{"compound": "reaction AlCpCl* → Al(Cp)* + Cl* on Al-terminated Al3Ti(110)", "method": "RPBE//rev-vdW-DF2", "remark": "this method puts whole depositions too far uphill", "surface reaction energy ΔE, each adsorbate in its own cell [eV]": 0.06}
{"compound": "hydroxylated α-cristobalite SiO₂(101) (4.9 single silanols/nm²)", "system": "reaction O-[C3H9Si]* + Ru(EtCp)2 → O-Ru(EtCp)* + [C3H9Si]EtCp (Ru(EtCp)2 = bis(ethylcyclopentadienyl)ruthenium) at a full inhibitor layer of (dimethylamino)trimethylsilane (bound by SiMe3(NMe2) + H* → SiC3H9* + C2H7N; 2.5 per nm²), less one molecule per cell,, 1.63 nm² surface unit cell", "method": "r²SCAN+rVV10", "remark": "not checked against measurements; the separated products may be too high", "overall energy change of reaction from isolated reactants to isolated products [eV]": 3.43}
{"compound": "*CH₂NCH → *CH₂N + *CH on the Si-terminated (101̄2) facet of TaSi₂", "method": "optB88-vdW//rev-vdW-DF2", "remark": "not checked against measurements; the surface itself rearranges", "surface reaction energy ΔE, each adsorbate in its own cell [eV]": -0.73}
{"compound": "surface reaction HI* + O* → OH* + I* on the Al/Ir-terminated IrAl(110) surface", "method": "RPBE//rev-vdW-DF2", "remark": "not checked against measurements", "surface reaction energy ΔE, each adsorbate in its own cell [eV]": -1.35}
{"compound": "Ir(CH₂CHCH₂)₂* + O* → Ir(CH₂CHCH₂)(CH₂CHCH)* + OH* on Ir(111)", "method": "r²SCAN+rVV10//rev-vdW-DF2", "remark": "this method puts whole depositions too far uphill", "surface reaction energy ΔE, each adsorbate in its own cell [eV]": -0.18}
{"compound": "bond cleavage in MoO(NH₂)Cl* yielding MoO(NH₂)* and Cl* on the Mo/N-terminated (001) facet of β-phase Mo₂N", "method": "optB88-vdW//rev-vdW-DF2", "remark": "this method puts whole depositions too far uphill", "surface reaction energy ΔE, each adsorbate in its own cell [eV]": -0.25}
{"compound": "reaction acac* → CH3C(O)CHC(CH2)O* + H* on Si-terminated PtSi(011) (axes b < a < c)", "system": "acac: acetylacetonate", "method": "r²SCAN+rVV10//rev-vdW-DF2", "remark": "not checked against measurements", "surface reaction energy ΔE, each adsorbate in its own cell [eV]": -0.81}
{"compound": "(C2H5)C5H5(a) → (C2H5)C5H4(a) + H(a) on ruthenium (0001)", "system": "EtCpH: 1-ethylcyclopentadiene", "method": "rev-vdW-DF2", "remark": "not checked against measurements", "surface reaction energy ΔE, each adsorbate in its own cell [eV]": -0.73}
{"compound": "bare C54-TiSi2(001)", "system": "reaction Hf(NMe2)4 → Hf(NMe2)3* + NMe2* (Hf(NMe2)4 = tetrakis(dimethylamido)hafnium) at a full inhibitor layer of pyridine (bound by pyridine → C5H4N* + H*; 3.8 per nm²), 1.57 nm² cell", "method": "rev-vdW-DF2//r²SCAN+rVV10", "remark": "not checked against measurements; the inhibitors move aside, over an unknown barrier; the slab has a lower form", "energy of the adsorbed products relative to the separated reactants [eV]": 1.05}
{"compound": "elementary step *RhF₆ + *AlH₃ → *RhF₅ + *AlH₃F on the Rh(111) surface", "method": "optB88-vdW//rev-vdW-DF2", "remark": "this method puts whole depositions too far uphill", "surface reaction energy ΔE, each adsorbate in its own cell [eV]": -3.34}
{"compound": "Si0.5Ge0.5(100)-(2×1), with one H on each dimer atom", "system": "etch step (*Si)2(*SiH)GeH + H2O2(g) → (*Si)2GeH(OH) + *SiH(OH) (H2O2 breaking the Ge-Si dimer bond), at a site where one Ge atom starts bonded to H at 1.54, Si at 2.40, Si at 2.41, Si at 2.44 Å, 1.22 nm² cell", "method": "HSE06-D3(BJ)//r²SCAN+rVV10", "remark": "not checked against measurements; one random arrangement of the alloy", "energy of reaction, separated reactants to product [eV]": -4.52}
{"compound": "conversion of surface-bound cyclo[C(CCH)CHCH(O)CHCHCH] to cyclo[C(CC)CHCH(O)CHCHCH] by O adatoms, with OH* as co-product, on Mo(111)", "method": "optB88-vdW//rev-vdW-DF2", "remark": "not checked against measurements", "surface reaction energy ΔE, each adsorbate in its own cell [eV]": 0.02}
{"compound": "reaction Ti(N(CH3)2)2Cl* → Ti(N(CH3)2)Cl* + N(CH3)2* on Al-terminated γ-TiAl(110)", "method": "rev-vdW-DF2", "remark": "this method puts whole depositions too far uphill", "surface reaction energy ΔE, each adsorbate in its own cell [eV]": 0.22}
{"compound": "non-crystalline TiO₂ with 4.1 surface OH groups per square nanometer", "system": "reaction [C4H9S]* + TiCl4 → Cl* + [C4H9S]TiCl3 at a full inhibitor layer of butanethiol (bound by BuSH + OH* → C4H9S* + H2O; 2.7 per nm²), less one molecule per cell,, 1.46 nm² surface unit cell", "method": "rev-vdW-DF2//r²SCAN+rVV10", "remark": "not checked against measurements; in the adsorbed product the ligand only bridges to the surface; one patch of a glass that a learned potential made", "energy of the adsorbed products relative to the separated reactants [eV]": -0.96}
{"compound": "the reaction vtms* → Si(CH3)3* + CH2CH* on Al-terminated θ-CuAl2(001)", "system": "vtms: vinyltrimethylsilane, SiC5H12", "method": "RPBE//rev-vdW-DF2", "remark": "not checked against measurements", "surface reaction energy ΔE, each adsorbate in its own cell [eV]": -0.09}
{"compound": "clean Si(001)-(2×1) with a single substitutional P in the top layer, at the nearest equivalent site not directly bonded to the reaction site", "system": "reaction AsH3(g) → AsH2* + H* (dissociative adsorption) at the two atoms of one dimer (bare Si and bare Si), surface cell area 2.36 nm²", "method": "rev-vdW-DF2//r²SCAN+rVV10", "remark": "not checked against measurements", "product energy referenced to the separated reactants [eV]": -2.33}